DFT (r2SCAN) gives Ta₂OsSi (I4̄) (no spin) a formation energy of -0.50 eV per atom.
DFT (r2SCAN) gives Ti4Ta (P-1) a largest atomic moment of 0.89 μB, a magnetisation of 0.00 T, a size of the spin polarisation at Fermi level of 0.00 % and a lead of parallel spins over the best other order of -17 meV per magnetic atom.
DFT (r2SCAN) predicts that GaSi3N5 (P63/m) has a volume of 10.6 Å³ per atom.
DFT (r2SCAN) gives PmP₂O₆Br (P4₃2₁2) (remark: 4f levels left out) a computed least direct gap of 5.59 eV.
DFT (r2SCAN) predicts that Nb3In (P4/mmm) has a density of 8.67 g/cm³, a cohesive energy of 5.51 eV/atom and a states at Fermi level of 0.542 per eV per atom.
r²SCAN+U predicts that CaCu₃Re₄O₁₂ (Im3̄) has a net moment per magnetic atom with spins free to turn of 0.00 μB.
DFT (r2SCAN) gives the NiTh₂SnF₄(101̄7) surface (R3m) (no spin) (remark: may be polar) a surface energy of 0.90 J/m².
DFT (r2SCAN) predicts that TiFeSb (F-43m) has a volume of 18.0 Å³ per atom.
r²SCAN+rVV10 gives Ge2Bi5 (P1) a density of 8.54 g/cm³, an energy above competing phases of 58 meV/atom, a cohesive energy of 2.92 eV/atom and a states at Fermi level of 0.09 per eV per atom.
r²SCAN+rVV10 predicts that Sn₂SiO₆ (P4₂22) has a net magnetic moment of 0.00 μB per atom.
r²SCAN+rVV10 predicts that InZrSbO₆ (P4₂nm) has a net magnetic moment of 0.00 μB per atom.
r²SCAN+rVV10 gives LaMn₂SnBi₅ (P4/mmm) a net magnetic moment of 0.00 μB per atom.
DFT (r2SCAN) predicts that the Ca₂Fe₃RuSi₄(001) surface (P1) has a work function of 2.11 eV.
r²SCAN+rVV10 predicts that NiMnTe3 (P-3) has a largest atomic moment of 4.26 μB, a magnetisation of 0.00 T, a size of the spin polarisation at Fermi level of 0.00 % and a lead of parallel spins over the best other order of -256 meV per magnetic atom.
DFT (r2SCAN) predicts that Ga₇C (P1̄) has a volume of 18.8 Å³ per atom.
DFT (r2SCAN) gives Sr2MgAlN3 (P63mc) a density of 4.06 g/cm³, an energy above competing phases of 228 meV/atom and a cohesive energy of 4.19 eV/atom.
DFT (r2SCAN) gives ScGaN₂ (Pmc2₁) a formation energy of -1.22 eV per atom.
r²SCAN+U+rVV10 gives FeTa3O6F6 (R-3) a density of 6.19 g/cm³.
DFT (r2SCAN) predicts that HfTa₂N₄H₂ (P3̄m1) has a bulk modulus of 102 GPa.
r²SCAN+U gives Ni3TiO5 (P3) a computed least direct gap of 1.66 eV.
DFT (r2SCAN) predicts that CuHfF₂ (P2/c) (remark: the magnetic order is undecided) has a largest atomic moment of 0.21 μB, a magnetisation of 0.00 T, a size of the spin polarisation at Fermi level of 0.00 % and a lead of parallel spins over the best other order of -1 meV per magnetic atom.
UppASD on a fit to orders in HSE06 predicts that Mn₂ZnAs₂ (Ibam) has a Néel temperature that the spin dynamics takes of 659 K, a frequency of the highest magnons at 300 K of 24.5 THz and a width of the highest magnons' line at 300 K of 1.7 THz.
DFT (r2SCAN) gives HfW₂O₆ (P3̄1m) a volume of 11.5 Å³ per atom.
DFT (r2SCAN) predicts that Na₂Ba₁₂Ni₇O₂₇ (P321) (remark: the magnetic order is undecided) has a net magnetic moment of 0.08 μB per atom.